DFT results

r²SCAN predicts that RbBa4Zr4N8F (space group P4/nmm) has a density of 5.51 g/cm³, an energy above competing phases of 10 meV/atom and a cohesive energy of 5.61 eV/atom. As measured, SrF2 (Fm-3m) has a density of 4.24 g/cm³ (theoretical full density) and a cohesive energy of 368.3 kcal/mol, or 5.324 eV per atom. r²SCAN+rVV10 gives Ni2In-type SrF$_{2}$ a density of 5.07 g/cm³, an energy above competing phases of 119 meV/atom and a cohesive energy of 5.40 eV/atom.